Relaxed structures from a DFT study of the reaction MoCl4* → MoCl3* + Cl* (further dissociation; following MoCl5 → MoCl4* + Cl*; the grafted Mo is bonded to three Rh of the surface) on bare Rh(111)

They can include metastable forms and reference structures, such as a clean host or a free molecule. Learned potentials proposed many of the starting structures, and made any amorphous part.

A slab (Cl5MoRh64, net moment 3.4 μB), relaxed in r2SCAN+rVV10 with the first 32 atoms held:
70
Lattice="10.7142 0 0 -5.3571 9.2788 0 0 0 22.5" pbc="T T F"
Rh 0 1.546 6
Rh 2.679 1.546 6
Rh 5.357 1.546 6
Rh 8.036 1.546 6
Rh -1.339 3.866 6
Rh 1.339 3.866 6
Rh 4.018 3.866 6
Rh 6.696 3.866 6
Rh -2.679 6.186 6
Rh 0 6.186 6
Rh 2.679 6.186 6
Rh 5.357 6.186 6
Rh -4.018 8.506 6
Rh -1.339 8.506 6
Rh 1.339 8.506 6
Rh 4.018 8.506 6
Rh 1.339 0.773 8.187
Rh 4.018 0.773 8.187
Rh 6.696 0.773 8.187
Rh 9.375 0.773 8.187
Rh 0 3.093 8.187
Rh 2.679 3.093 8.187
Rh 5.357 3.093 8.187
Rh 8.036 3.093 8.187
Rh -1.339 5.413 8.187
Rh 1.339 5.413 8.187
Rh 4.018 5.413 8.187
Rh 6.696 5.413 8.187
Rh -2.679 7.732 8.187
Rh 0 7.732 8.187
Rh 2.679 7.732 8.187
Rh 5.357 7.732 8.187
Rh 5.366 0.016 10.34
Rh -1.335 2.322 10.333
Rh 6.697 2.324 10.326
Rh 0.003 4.64 10.336
Rh 5.356 4.637 10.328
Rh -1.342 6.943 10.343
Rh -4.016 6.955 10.342
Rh 4.011 6.955 10.335
Rh -5.35 9.274 10.329
Rh -2.681 9.27 10.317
Rh 1.363 2.309 10.369
Rh 4.014 2.309 10.351
Rh 2.69 4.629 10.362
Rh 8.027 4.648 10.388
Rh 1.322 6.964 10.38
Rh 2.665 9.272 10.35
Rh -1.343 8.527 12.437
Rh -0.004 1.542 12.492
Rh 5.374 1.544 12.488
Rh 8.08 1.542 12.482
Rh -1.323 3.838 12.489
Rh 1.34 3.845 12.49
Rh 3.98 3.881 12.528
Rh 6.728 3.87 12.509
Rh 2.695 6.182 12.492
Rh 5.33 6.209 12.48
Rh -4.063 8.508 12.475
Rh 4.021 8.507 12.488
Rh 2.66 1.486 12.613
Rh -2.717 6.16 12.612
Rh 0.028 6.151 12.618
Rh 1.383 8.521 12.591
Cl 5.385 3.162 14.37
Mo -1.129 7.761 14.563
Cl 2.951 0.582 14.942
Cl 0.078 5.681 14.956
Cl -3.118 6.496 14.997
Cl 0.981 8.84 14.997

A slab (Cl5MoRh64, net moment 3.1 μB), relaxed in r2SCAN+rVV10 with the first 32 atoms held:
70
Lattice="10.7142 0 0 -5.3571 9.2788 0 0 0 22.5" pbc="T T F"
Rh 0 1.546 6
Rh 2.679 1.546 6
Rh 5.357 1.546 6
Rh 8.036 1.546 6
Rh -1.339 3.866 6
Rh 1.339 3.866 6
Rh 4.018 3.866 6
Rh 6.696 3.866 6
Rh -2.679 6.186 6
Rh 0 6.186 6
Rh 2.679 6.186 6
Rh 5.357 6.186 6
Rh -4.018 8.506 6
Rh -1.339 8.506 6
Rh 1.339 8.506 6
Rh 4.018 8.506 6
Rh 1.339 0.773 8.187
Rh 4.018 0.773 8.187
Rh 6.696 0.773 8.187
Rh 9.375 0.773 8.187
Rh 0 3.093 8.187
Rh 2.679 3.093 8.187
Rh 5.357 3.093 8.187
Rh 8.036 3.093 8.187
Rh -1.339 5.413 8.187
Rh 1.339 5.413 8.187
Rh 4.018 5.413 8.187
Rh 6.696 5.413 8.187
Rh -2.679 7.732 8.187
Rh 0 7.732 8.187
Rh 2.679 7.732 8.187
Rh 5.357 7.732 8.187
Rh 0 0.003 10.334
Rh 2.683 0.014 10.349
Rh 5.359 0.003 10.332
Rh 6.689 2.32 10.332
Rh 0.005 4.643 10.325
Rh 5.345 4.639 10.335
Rh 8.03 4.634 10.337
Rh -1.335 6.962 10.334
Rh 4.011 6.955 10.341
Rh 6.686 6.954 10.334
Rh 2.678 9.277 10.329
Rh 1.353 2.332 10.371
Rh 4.023 2.318 10.369
Rh 9.363 2.312 10.358
Rh 2.67 4.648 10.363
Rh 1.353 6.966 10.387
Rh -0.013 1.527 12.485
Rh 5.351 1.555 12.505
Rh 8.07 1.567 12.523
Rh -1.363 3.878 12.482
Rh 6.708 3.899 12.498
Rh -2.685 6.185 12.491
Rh -0.034 6.188 12.487
Rh 5.384 6.195 12.489
Rh -4.021 8.49 12.487
Rh -1.365 8.471 12.484
Rh 1.327 8.481 12.515
Rh 4.055 8.507 12.482
Rh 2.664 1.504 12.573
Rh 1.282 3.852 12.573
Rh 4.064 3.853 12.574
Rh 2.677 6.224 12.593
Cl 6.713 0.766 14.368
Mo 3.186 4.016 14.659
Cl 2.938 1.599 14.941
Cl 0.768 4.07 14.895
Cl 3.076 6.423 14.941
Cl 4.955 3.945 16.11

A slab (Cl5MoRh64, net moment 3.1 μB), relaxed in r2SCAN+rVV10 with the first 32 atoms held:
70
Lattice="10.7142 0 0 -5.3571 9.2788 0 0 0 22.5" pbc="T T F"
Rh 0 1.546 6
Rh 2.679 1.546 6
Rh 5.357 1.546 6
Rh 8.036 1.546 6
Rh -1.339 3.866 6
Rh 1.339 3.866 6
Rh 4.018 3.866 6
Rh 6.696 3.866 6
Rh -2.679 6.186 6
Rh 0 6.186 6
Rh 2.679 6.186 6
Rh 5.357 6.186 6
Rh -4.018 8.506 6
Rh -1.339 8.506 6
Rh 1.339 8.506 6
Rh 4.018 8.506 6
Rh 1.339 0.773 8.187
Rh 4.018 0.773 8.187
Rh 6.696 0.773 8.187
Rh 9.375 0.773 8.187
Rh 0 3.093 8.187
Rh 2.679 3.093 8.187
Rh 5.357 3.093 8.187
Rh 8.036 3.093 8.187
Rh -1.339 5.413 8.187
Rh 1.339 5.413 8.187
Rh 4.018 5.413 8.187
Rh 6.696 5.413 8.187
Rh -2.679 7.732 8.187
Rh 0 7.732 8.187
Rh 2.679 7.732 8.187
Rh 5.357 7.732 8.187
Rh 1.347 2.317 10.337
Rh 4.022 2.313 10.332
Rh 6.693 2.319 10.332
Rh 9.371 2.322 10.334
Rh -0.005 4.642 10.326
Rh 5.359 4.64 10.329
Rh -4.011 6.955 10.341
Rh 4.015 6.958 10.333
Rh -5.347 9.273 10.334
Rh -2.672 9.268 10.335
Rh 2.665 9.276 10.348
Rh 5.355 0.006 10.37
Rh 2.691 4.633 10.358
Rh 8.023 4.648 10.387
Rh -1.342 6.948 10.362
Rh 1.322 6.966 10.372
Rh 0.005 1.542 12.491
Rh 2.645 1.54 12.498
Rh 5.353 1.538 12.504
Rh 8.079 1.542 12.484
Rh -1.324 3.837 12.486
Rh 1.341 3.84 12.482
Rh 3.983 3.885 12.523
Rh 6.724 3.869 12.515
Rh 2.702 6.184 12.485
Rh 5.337 6.217 12.481
Rh -4.038 8.524 12.489
Rh 4.033 8.511 12.487
Rh 0.04 6.143 12.573
Rh -2.711 6.165 12.588
Rh 1.384 8.513 12.574
Rh -1.351 8.552 12.578
Cl 5.356 3.113 14.368
Mo -1.027 7.731 14.664
Cl 0.128 5.607 14.9
Cl -3.063 6.44 14.938
Cl 1.19 8.721 14.944
Cl 3.507 0.018 16.118

A slab (Cl5MoRh64, net moment 3.8 μB), relaxed in r2SCAN+rVV10 with the first 32 atoms held:
70
Lattice="10.7142 0 0 -5.3571 9.2788 0 0 0 22.5" pbc="T T F"
Rh 0 1.546 6
Rh 2.679 1.546 6
Rh 5.357 1.546 6
Rh 8.036 1.546 6
Rh -1.339 3.866 6
Rh 1.339 3.866 6
Rh 4.018 3.866 6
Rh 6.696 3.866 6
Rh -2.679 6.186 6
Rh 0 6.186 6
Rh 2.679 6.186 6
Rh 5.357 6.186 6
Rh -4.018 8.506 6
Rh -1.339 8.506 6
Rh 1.339 8.506 6
Rh 4.018 8.506 6
Rh 1.339 0.773 8.187
Rh 4.018 0.773 8.187
Rh 6.696 0.773 8.187
Rh 9.375 0.773 8.187
Rh 0 3.093 8.187
Rh 2.679 3.093 8.187
Rh 5.357 3.093 8.187
Rh 8.036 3.093 8.187
Rh -1.339 5.413 8.187
Rh 1.339 5.413 8.187
Rh 4.018 5.413 8.187
Rh 6.696 5.413 8.187
Rh -2.679 7.732 8.187
Rh 0 7.732 8.187
Rh 2.679 7.732 8.187
Rh 5.357 7.732 8.187
Rh -0.003 0.007 10.335
Rh 5.36 0.007 10.335
Rh -1.329 2.333 10.316
Rh 6.686 2.334 10.316
Rh 2.679 4.648 10.333
Rh -1.341 6.953 10.326
Rh 6.698 6.954 10.326
Rh 2.678 9.276 10.315
Rh 2.679 0.019 10.352
Rh 1.325 2.316 10.357
Rh 4.032 2.316 10.357
Rh 0.011 4.632 10.37
Rh 5.346 4.632 10.37
Rh 8.035 4.618 10.39
Rh 1.338 6.985 10.365
Rh 4.019 6.985 10.365
Rh 8.035 1.543 12.384
Rh 0.022 1.524 12.525
Rh 2.679 1.506 12.517
Rh 5.336 1.523 12.525
Rh 1.33 3.903 12.507
Rh 4.027 3.903 12.507
Rh -2.679 6.215 12.489
Rh -0.007 6.2 12.49
Rh 2.679 6.228 12.496
Rh 5.364 6.201 12.49
Rh -4 8.483 12.478
Rh -1.357 8.483 12.478
Rh 1.327 8.507 12.545
Rh 4.029 8.508 12.546
Rh -1.318 3.903 12.661
Rh 6.676 3.904 12.66
Cl 2.679 3.082 14.374
Mo 8.033 2.345 14.541
Cl 6.27 0.597 14.738
Cl 9.8 0.6 14.738
Cl -1.02 3.993 15.049
Cl 6.373 3.992 15.049

A slab (Cl5MoRh64, net moment 3.4 μB), relaxed in r2SCAN+rVV10 with the first 32 atoms held:
70
Lattice="10.7142 0 0 -5.3571 9.2788 0 0 0 22.5" pbc="T T F"
Rh 0 1.546 6
Rh 2.679 1.546 6
Rh 5.357 1.546 6
Rh 8.036 1.546 6
Rh -1.339 3.866 6
Rh 1.339 3.866 6
Rh 4.018 3.866 6
Rh 6.696 3.866 6
Rh -2.679 6.186 6
Rh 0 6.186 6
Rh 2.679 6.186 6
Rh 5.357 6.186 6
Rh -4.018 8.506 6
Rh -1.339 8.506 6
Rh 1.339 8.506 6
Rh 4.018 8.506 6
Rh 1.339 0.773 8.187
Rh 4.018 0.773 8.187
Rh 6.696 0.773 8.187
Rh 9.375 0.773 8.187
Rh 0 3.093 8.187
Rh 2.679 3.093 8.187
Rh 5.357 3.093 8.187
Rh 8.036 3.093 8.187
Rh -1.339 5.413 8.187
Rh 1.339 5.413 8.187
Rh 4.018 5.413 8.187
Rh 6.696 5.413 8.187
Rh -2.679 7.732 8.187
Rh 0 7.732 8.187
Rh 2.679 7.732 8.187
Rh 5.357 7.732 8.187
Rh 5.358 0.01 10.332
Rh -1.344 2.338 10.343
Rh 4.021 2.322 10.334
Rh 6.694 2.321 10.325
Rh 0.027 4.632 10.333
Rh 2.687 4.64 10.33
Rh 8.035 4.633 10.327
Rh -1.348 6.956 10.337
Rh 1.342 6.962 10.33
Rh 4.026 6.964 10.331
Rh 2.696 9.274 10.348
Rh -0.002 0.019 10.361
Rh 2.657 0.012 10.391
Rh 1.324 2.317 10.357
Rh 5.346 4.645 10.385
Rh -4.003 6.949 10.358
Rh 2.686 1.517 12.53
Rh 5.36 1.519 12.505
Rh -1.333 3.898 12.508
Rh 1.321 3.898 12.502
Rh 4.044 3.876 12.517
Rh 0.019 6.212 12.47
Rh 2.655 6.206 12.48
Rh 5.354 6.154 12.52
Rh -3.988 8.515 12.527
Rh -1.321 8.514 12.489
Rh 1.325 8.501 12.484
Rh 3.975 8.516 12.515
Rh 8.039 1.495 12.569
Rh -0.034 1.562 12.597
Rh 6.68 3.896 12.62
Rh -2.659 6.193 12.555
Mo 7.692 2.818 14.426
Cl 2.704 3.1 14.369
Cl 5.363 7.706 14.379
Cl -2.039 5.081 14.739
Cl -0.706 2.043 14.915
Cl 6.183 1.999 15.899

A slab (Cl5MoRh64, net moment 3.4 μB), relaxed in r2SCAN+rVV10 with the first 32 atoms held:
70
Lattice="10.7142 0 0 -5.3571 9.2788 0 0 0 22.5" pbc="T T F"
Rh 0 1.546 6
Rh 2.679 1.546 6
Rh 5.357 1.546 6
Rh 8.036 1.546 6
Rh -1.339 3.866 6
Rh 1.339 3.866 6
Rh 4.018 3.866 6
Rh 6.696 3.866 6
Rh -2.679 6.186 6
Rh 0 6.186 6
Rh 2.679 6.186 6
Rh 5.357 6.186 6
Rh -4.018 8.506 6
Rh -1.339 8.506 6
Rh 1.339 8.506 6
Rh 4.018 8.506 6
Rh 1.339 0.773 8.187
Rh 4.018 0.773 8.187
Rh 6.696 0.773 8.187
Rh 9.375 0.773 8.187
Rh 0 3.093 8.187
Rh 2.679 3.093 8.187
Rh 5.357 3.093 8.187
Rh 8.036 3.093 8.187
Rh -1.339 5.413 8.187
Rh 1.339 5.413 8.187
Rh 4.018 5.413 8.187
Rh 6.696 5.413 8.187
Rh -2.679 7.732 8.187
Rh 0 7.732 8.187
Rh 2.679 7.732 8.187
Rh 5.357 7.732 8.187
Rh 5.36 0.004 10.331
Rh 10.706 0.007 10.334
Rh 4.023 2.319 10.328
Rh 6.705 2.317 10.339
Rh 9.375 2.314 10.35
Rh 2.676 4.638 10.327
Rh -4.012 6.954 10.331
Rh -1.34 6.952 10.327
Rh 1.337 6.96 10.335
Rh 4.015 6.963 10.332
Rh 2.692 0.011 10.384
Rh 1.322 2.313 10.353
Rh 0.018 4.639 10.382
Rh 5.358 4.62 10.371
Rh 8.04 4.624 10.356
Rh 2.668 9.274 10.358
Rh 2.682 1.517 12.517
Rh 5.359 1.541 12.484
Rh 1.336 3.893 12.515
Rh 4.036 3.897 12.504
Rh -2.71 6.199 12.489
Rh 0.004 6.171 12.528
Rh 2.704 6.206 12.481
Rh 5.356 6.203 12.485
Rh -4.025 8.483 12.48
Rh -1.373 8.514 12.522
Rh 1.366 8.511 12.527
Rh 4.017 8.485 12.485
Rh 0.007 1.507 12.585
Rh 7.962 1.492 12.612
Rh 6.663 3.878 12.558
Rh -1.315 3.96 12.592
Mo 8.919 2.701 14.42
Cl 2.73 3.117 14.369
Cl -0.015 7.733 14.381
Cl -0.106 1.108 14.945
Cl 6.663 3.49 14.906
Cl -1.23 3.846 16.362

A slab (Cl5MoRh64, net moment 3.8 μB), relaxed in r2SCAN+rVV10 with the first 32 atoms held:
70
Lattice="10.7142 0 0 -5.3571 9.2788 0 0 0 22.5" pbc="T T F"
Rh 0 1.546 6
Rh 2.679 1.546 6
Rh 5.357 1.546 6
Rh 8.036 1.546 6
Rh -1.339 3.866 6
Rh 1.339 3.866 6
Rh 4.018 3.866 6
Rh 6.696 3.866 6
Rh -2.679 6.186 6
Rh 0 6.186 6
Rh 2.679 6.186 6
Rh 5.357 6.186 6
Rh -4.018 8.506 6
Rh -1.339 8.506 6
Rh 1.339 8.506 6
Rh 4.018 8.506 6
Rh 1.339 0.773 8.187
Rh 4.018 0.773 8.187
Rh 6.696 0.773 8.187
Rh 9.375 0.773 8.187
Rh 0 3.093 8.187
Rh 2.679 3.093 8.187
Rh 5.357 3.093 8.187
Rh 8.036 3.093 8.187
Rh -1.339 5.413 8.187
Rh 1.339 5.413 8.187
Rh 4.018 5.413 8.187
Rh 6.696 5.413 8.187
Rh -2.679 7.732 8.187
Rh 0 7.732 8.187
Rh 2.679 7.732 8.187
Rh 5.357 7.732 8.187
Rh 8.04 0.004 10.324
Rh 4.023 2.321 10.323
Rh 6.702 2.326 10.344
Rh 0.017 4.627 10.345
Rh 2.675 4.656 10.349
Rh -4.017 6.956 10.329
Rh -1.34 6.957 10.322
Rh 1.33 6.961 10.333
Rh 4.013 6.967 10.326
Rh 2.675 0.023 10.352
Rh 5.378 0 10.358
Rh 10.688 0.007 10.376
Rh -1.341 2.336 10.367
Rh 1.322 2.312 10.354
Rh 5.351 4.626 10.375
Rh 8.029 4.627 10.355
Rh 2.686 1.505 12.52
Rh 5.34 1.521 12.486
Rh 1.332 3.88 12.493
Rh 4.036 3.883 12.5
Rh -2.7 6.233 12.481
Rh -0.016 6.206 12.486
Rh 2.676 6.181 12.499
Rh 5.381 6.192 12.483
Rh -4.005 8.492 12.484
Rh -1.35 8.504 12.485
Rh 1.298 8.521 12.529
Rh 4.042 8.498 12.508
Rh 0.02 1.504 12.612
Rh 7.983 1.513 12.555
Rh -1.322 3.941 12.566
Rh 6.654 3.891 12.617
Mo 8.588 2.579 14.438
Cl 2.723 3.101 14.371
Cl 2.657 7.673 14.389
Cl -0.955 4.746 14.849
Cl -0.264 1.313 15.107
Cl 6.547 3.478 15.141
